{"compound": "zinc-blende CdSe", "space_group": "F-43m", "system": "wavelength: 630, thickness: 500, diameter: 5, bias: 0, gap: G0W0, bands: semilocal", "method": "a photodiode's simulation (drift-diffusion, with G0W0's gap and AMSET on r2SCAN's bands)", "photodiode bandwidth [GHz]": 30.87, "quantum efficiency at 630 nm [%]": 92, "bandwidth-efficiency product [GHz]": 28.30, "saturation current density [A/cm²]": 4437.4}
{"compound": "Cd3Te2S", "space_group": "Cmc21, orthorhombic", "method": "HSE06 with spin-orbit coupling where it matters, over all directions", "mean electron effective mass [electron masses]": 0.12}
{"compound": "KLaCd2Te4", "space_group": "P-3m1, trigonal", "method": "r2SCAN+rVV10", "formation energy [eV per atom]": -1.1}
{"compound": "Pt2HfO6", "space_group": "P-31m, trigonal", "method": "r2SCAN+U", "density [g/cm³]": 10.78}
{"compound": "tetragonal CsN3", "method": "r2SCAN meta-GGA", "bulk modulus [GPa]": 18, "experiment": "bulk modulus 18 GPa"}
{"compound": "As2O2S", "space_group": "P1, triclinic", "method": "HSE06 hybrid DFT", "calculated band gap [eV]": 3.4}
{"compound": "SnF3", "space_group": "C2/c, monoclinic", "method": "the Bethe-Salpeter equation (on r2SCAN's bands)", "binding energy of the lowest singlet exciton by the Bethe-Salpeter equation [eV]": 1.045, "height of the lowest singlet exciton above the lowest triplet [meV]": 698.6, "best-polarised oscillator strength of the first bright exciton [per nm³]": 8.0, "total oscillator strength of the first bright exciton [per nm³]": 2.68, "separation of the lowest singlet from the first that isn't dark [meV]": 142, "height of the first bright exciton above the lowest singlet [meV]": 142}
{"compound": "(10-10)-oriented TiAl5 surface", "space_group": "P6322, hexagonal", "method": "r2SCAN meta-GGA", "work function [eV]": 4.2}
{"compound": "(001)-oriented Cs2ICl5 surface", "space_group": "P21/m, monoclinic", "method": "r2SCAN meta-GGA", "surface energy [J/m²]": 0.1}
{"compound": "MgZn3O4", "space_group": "Pmn21, orthorhombic", "method": "r2SCAN meta-GGA", "shear modulus [GPa]": 44, "Young's modulus [GPa]": 119}
{"compound": "Li2BiSbSe4", "space_group": "Imma, orthorhombic", "method": "r2SCAN+rVV10", "density [g/cm³]": 5.85, "energy above competing phases [meV/atom]": 7, "cohesive energy [eV/atom]": 3.18}
{"compound": "Hf2As3", "space_group": "P4/nmm", "method": "r2SCAN+rVV10", "density [g/cm³]": 9.90, "energy above competing phases [meV/atom]": 44, "cohesive energy [eV/atom]": 5.46, "states at Fermi level [per eV per atom]": 0.23}
{"compound": "Na3LiMg4Al2(PO4)6", "space_group": "Cc, monoclinic", "method": "r2SCAN meta-GGA", "calculated least direct gap [eV]": 5.94}
{"compound": "MnCu3", "space_group": "I4/mmm, tetragonal", "method": "r2SCAN meta-GGA", "bulk modulus [GPa]": 135}
{"compound": "CdBeTe2", "space_group": "I-42d", "method": "r2SCAN+rVV10", "net magnetic moment [μB per atom]": 0.0}
{"compound": "Au2SbAsTe2", "space_group": "Cc, monoclinic", "method": "HSE06 hybrid DFT", "calculated least direct gap [eV]": 0.78}